DFT results

formula	space group	system	functional	lowest optical phonon frequency at Γ (imaginary shown as negative) [cm-1]
MgCd7SSe7	P3m1	-1.5% (0001) biaxial strain	HSE	17.82